First-principles data

At the r2SCAN level, Aurivillius-phase Bi$_{2}$W$_{2}$O$_{9}$ (No. 60) shows a mass per unit volume of 8.73 g/cm³, a ΔE vs. competing phases of -4 meV per atom and a cohesive energy E$_{c}$ of 5.54 eV atom⁻¹.